First-principles data

Task: estimate the r²SCAN result for Zr2CoSi2 [C2/m].
Answer: shortest Si–X distance (X in the first shell) 2.255 Å and distance from Si to its farthest first-shell neighbor 2.892 Å

Q: What does r²SCAN give for SnSiGe2 [Pm]?
A: The shortest Si–X distance (X in the first shell) is 2.392 Å and the distance from Si to its farthest first-shell neighbor is 2.552 Å.

Q: What does r²SCAN give for MoTiSiGe3 [C2]?
A: The shortest Si–X distance (X in the first shell) is 2.535 Å and the distance from Si to its farthest first-shell neighbor is 3.339 Å.

Q: What does r²SCAN give for GeSi3C6 [Cm]?
A: The shortest Si–X distance (X in the first shell) is 1.829 Å and the distance from Si to its farthest first-shell neighbor is 1.942 Å.

Q: What does HSE06 give for SiO2 [C2]?
A: The shortest Si–X distance (X in the first shell) is 1.607 Å and the distance from Si to its farthest first-shell neighbor is 1.610 Å.

Q: What does r²SCAN give for Sn2GeSi [C2]?
A: The shortest Si–X distance (X in the first shell) is 2.376 Å and the distance from Si to its farthest first-shell neighbor is 2.616 Å.

Task: estimate the r²SCAN result for monoclinic Cu2SiS3.
Answer: shortest Si–X distance (X in the first shell) 2.098 Å and distance from Si to its farthest first-shell neighbor 2.247 Å